{"compound": "Sc₄InN₃(10-11) surface", "space_group": "P6₃/mmc", "method": "r2SCAN+rVV10", "surface energy γ [J/m^2]": 1.81}
{"compound": "Zr5N2", "space_group": "C2/c", "system": "(100) surface", "method": "r²SCAN", "surface energy γ [J/m^2]": 1.98}
{"compound": "La2Ni4GeSb3", "space_group": "P-4m2", "system": "(103) surface, no spin", "method": "r²SCAN", "surface energy γ [J/m^2]": 1.05}
{"compound": "Er₂CuGe₆(011) surface", "space_group": "Amm2", "method": "r²SCAN", "surface energy γ [J/m^2]": 0.88}